First-principles data

## intralayer Ga interstitial in free-standing monolayer GaTe
HSE06 results
remark: such values missed their lab check
transition level ε(+/−) measured from the VBM: 1.42 eV
transition level ε(+/−) measured down from the CBM: 0.75 eV
CTL (+1/-1) w.r.t. vacuum: -4.31 eV

## Me-amd* + SiI* formation from SiIN(C(CH3)(NCH3))(CH3)* on (100)-oriented, Co/Si-terminated CoSi, Me-amd: N,N'-dimethylacetamidinate
rev-vdW-DF2 results
remark: not checked against measurements; an adsorbate has partly split; close to its periodic image, so may depend on the cell's size
energy change of the surface reaction, each species adsorbed on its own: -0.50 eV